First-principles data

| Compound | Functional | Remark | Adsorption energy of the adatom attached to the step from the lower terrace, free-atom reference (negative = bound) [eV] |
|---|---|---|---|
| single Al adatom at a close-packed step of Nb(110) | r²SCAN+rVV10 | this method missed its lab check on metal adatoms; the slab's magnetism may be an artefact | -4.698 |